Task: estimate the optB86b-vdW on r²SCAN geometries result for Co migration by the interstitial mechanism in Nb (Im-3m) (remark: not checked against measurements).
Answer: solution energy at the highest saddle (against bulk Co) 2.07 eV

Q: What does RPBE on r²SCAN geometries give for Ni migration by the interstitial mechanism in ZrB2 (P6/mmm) (remark: not checked against measurements; may not be converged with the cell's size)?
A: The solution energy at the highest saddle (against bulk Ni) is 7.34 eV.

Task: estimate the optB86b-vdW on r²SCAN geometries result for interstitial Ni diffusion in MoSi₂ (molybdenum silicide) (I4/mmm) (remark: not checked against measurements; may not be converged with the cell's size).
Answer: solution energy at the highest saddle (against bulk Ni) 5.04 eV

Q: What does RPBE on r²SCAN geometries give for interstitial Cu diffusion in HfB₂ (hafnium boride) (P6/mmm) (remark: not checked against measurements; may not be converged with the cell's size)?
A: The solution energy at the highest saddle (against bulk Cu) is 9.87 eV.

Task: estimate the r2SCAN result for interstitial Mg diffusion in WSi₂ (tungsten silicide) (I4/mmm) (remark: not checked against measurements; may not be converged with the cell's size).
Answer: solution energy at the highest saddle (against bulk Mg) 9.21 eV

Task: estimate the RPBE on r²SCAN geometries result for interstitial Ag diffusion in Ti (P6₃/mmc) (remark: not checked against measurements).
Answer: solution energy at the highest saddle (against bulk Ag) 3.44 eV and energy of the true interstitial above the lowest form, where it takes a host atom's site 0.34 eV